Simulation summary

r²SCAN run on Sr2PrSbO6 in P21/c finished: mean phonon frequency (Sr) = 129 cm-1, mean phonon frequency (Pr) = 152 cm-1, mean phonon frequency (Sb) = 242 cm-1, mean phonon frequency (O) = 389 cm-1
r²SCAN run on Ca2ZnP2 in Cmc21 finished: mean phonon frequency (Ca) = 181 cm-1, mean phonon frequency (Zn) = 137 cm-1, mean phonon frequency (P) = 243 cm-1
r2SCAN+U run on CrWO4 in Cmmm finished: mean phonon frequency (Cr) = 312 cm-1, mean phonon frequency (W) = 186 cm-1, mean phonon frequency (O) = 486 cm-1
r²SCAN run on B4TeO8 in C2/c finished: mean phonon frequency (B) = 840 cm-1, mean phonon frequency (Te) = 166 cm-1, mean phonon frequency (O) = 592 cm-1
r2SCAN+rVV10 run on Bi₃TeS₂ in P-3m1, No. 164 finished: mean phonon frequency = 111 cm-1, Debye temperature of the mean phonon frequency = 212 K, widest phonon gap = 0 cm-1, zero point energy = 20.6 meV/atom, isochoric specific heat at 298 K = 0.177 J/(g K)
r2SCAN+rVV10 run on C₆ON₂S₄F in Cmc2₁, No. 36 finished: mean phonon frequency (C) = 864 cm-1, mean phonon frequency (O) = 470 cm-1, mean phonon frequency (N) = 614 cm-1, mean phonon frequency (S) = 292 cm-1, mean phonon frequency (F) = 353 cm-1
r²SCAN run on ZrIr in Cmcm, No. 63 finished: mean phonon frequency (Zr) = 174 cm-1, mean phonon frequency (Ir) = 105 cm-1
r²SCAN run on CaAsP in Pm, No. 6 finished: mean phonon frequency = 188 cm-1, Debye temperature of the mean phonon frequency = 361 K, widest phonon gap = 23 cm-1, zero point energy = 35.0 meV/atom, isochoric specific heat at 298 K = 0.474 J/(g K)
r²SCAN run on SrZrGe₂O₇ in C2, No. 5 finished: mean phonon frequency (Sr) = 140 cm-1, mean phonon frequency (Zr) = 229 cm-1, mean phonon frequency (Ge) = 302 cm-1, mean phonon frequency (O) = 452 cm-1
r²SCAN run on MgUB₂O₇ in Pbcm, No. 57 finished: mean phonon frequency (Mg) = 320 cm-1, mean phonon frequency (U) = 152 cm-1, mean phonon frequency (B) = 903 cm-1, mean phonon frequency (O) = 482 cm-1
r2SCAN+U+rVV10 run on elpasolite Cs₂NaFeCl₆ finished: mean phonon frequency (Cs) = 58 cm-1, mean phonon frequency (Na) = 164 cm-1, mean phonon frequency (Fe) = 189 cm-1, mean phonon frequency (Cl) = 152 cm-1
r²SCAN run on SrPdAs in P6₃/mmc, No. 194 finished: mean phonon frequency (Sr) = 103 cm-1, mean phonon frequency (Pd) = 111 cm-1, mean phonon frequency (As) = 144 cm-1
r²SCAN run on Ba₂CuAuO₄ in P4/mmm, No. 123 finished: mean phonon frequency (Ba) = 108 cm-1, mean phonon frequency (Cu) = 214 cm-1, mean phonon frequency (Au) = 89 cm-1, mean phonon frequency (O) = 325 cm-1
r2SCAN+rVV10 run on Ag₃VSe₃S in R3m, No. 160 finished: mean phonon frequency (Ag) = 91 cm-1, mean phonon frequency (V) = 270 cm-1, mean phonon frequency (Se) = 154 cm-1, mean phonon frequency (S) = 268 cm-1
r²SCAN run on ZnAl₂Se₃S in P1, No. 1 finished: mean phonon frequency (Zn) = 142 cm-1, mean phonon frequency (Al) = 319 cm-1, mean phonon frequency (Se) = 153 cm-1, mean phonon frequency (S) = 257 cm-1
r2SCAN+U run on Li₂MnSiO₄ in Pmn2₁, No. 31 finished: mean phonon frequency (Li) = 435 cm-1, mean phonon frequency (Mn) = 198 cm-1, mean phonon frequency (Si) = 580 cm-1, mean phonon frequency (O) = 483 cm-1
r2SCAN+rVV10 run on GaAlSb2 in R3m finished: mean phonon frequency (Ga) = 162 cm-1, mean phonon frequency (Al) = 282 cm-1, mean phonon frequency (Sb) = 125 cm-1
r²SCAN run on CuScOS in R-3m, No. 166 finished: mean phonon frequency (Cu) = 122 cm-1, mean phonon frequency (Sc) = 241 cm-1, mean phonon frequency (O) = 411 cm-1, mean phonon frequency (S) = 260 cm-1
r²SCAN run on Ba(ClO₃)₂·H₂O in C2/c, No. 15 finished: mean phonon frequency (Ba) = 90 cm-1, mean phonon frequency (H) = 1657 cm-1, mean phonon frequency (Cl) = 484 cm-1, mean phonon frequency (O) = 409 cm-1
r2SCAN+rVV10 run on CdInAsS in R3m, No. 160 finished: mean phonon frequency (Cd) = 95 cm-1, mean phonon frequency (In) = 126 cm-1, mean phonon frequency (As) = 176 cm-1, mean phonon frequency (S) = 236 cm-1
r²SCAN run on Lu₄Hf₃O₁₂ in P-1, No. 2 finished: mean phonon frequency (Lu) = 139 cm-1, mean phonon frequency (Hf) = 163 cm-1, mean phonon frequency (O) = 444 cm-1
r²SCAN run on LaNi₂As₂ in P4/nmm, No. 129 finished: mean phonon frequency (La) = 111 cm-1, mean phonon frequency (Ni) = 152 cm-1, mean phonon frequency (As) = 172 cm-1
r²SCAN run on Ba(PF₆)F in P-1, No. 2 finished: mean phonon frequency (Ba) = 94 cm-1, mean phonon frequency (P) = 622 cm-1, mean phonon frequency (F) = 364 cm-1
r2SCAN+U run on triple perovskite Ba₃NiNb₂O₉ finished: mean phonon frequency (Ba) = 109 cm-1, mean phonon frequency (Ni) = 202 cm-1, mean phonon frequency (Nb) = 256 cm-1, mean phonon frequency (O) = 394 cm-1